Computed values

rev-vdW-DF2 gives a bilayer of GaSe-type GaInS2 (S-In-Ga-S from the bottom) on PtSe2 midway between AbC AbbA and AbC BccB stacking (sites labeled bottom to top, uppercase for anions and lowercase for cations, strained to the same lattice parameter) (remark: not checked against measurements) an electrostatic potential step (vacuum above minus below) of 360.8 mV.
harmonic transition-state theory on rev-vdW-DF2 gives the reaction Ru(Me-amd)2(CO)2* → Ru(Me-amd)2(CO)* + CO* on Ru(10-15) precovered with 5.9 CO per nm² (1.69 nm² cell, Me-amd: N,N'-dimethylacetamidinate) (remark: this method missed its lab check on clean surfaces' barriers; the saddle has no imaginary mode on a rigid slab; may be too fast, as any rise to the separated fragments isn't counted) a log10 of the forward rate constant in s⁻¹ (200 °C) of 7.3, a log10 of the forward rate constant in s⁻¹ (300 °C) of 8.2 and a log10 of the forward rate constant in s⁻¹ (400 °C) of 8.9.
r2SCAN gives vacancy-assisted gold migration in zirconium carbide (space group Fm3̄m) (C-site substitutional–vacancy pair, vacancy also on the C site) (remark: this method missed its lab check) an activation energy of diffusion at a fixed vacancy concentration of 3.42 eV.
RPBE ΔSCF on r²SCAN+rVV10 geometries gives a surface Co atom (bonded to 9 Co, and to Cl and W of the adsorbate; 0.1 Å above the adsorbate-free surface's top heavy atom; one of 4 alike) beside reacted WCl6 (split into Cl4W (on Co) and 2 × Cl (on Co)) on adsorbate-free Co (0001) facet (at a coverage of 1.19/nm²) (remark: its lab check passed, but had no case like this; its calibration, in a metal, may not carry over; other products may be lower; about the mean of a spin-split line) a core-level Co 2p3/2 binding energy (from the Fermi level, calibrated to one measured line) of 778.08 eV.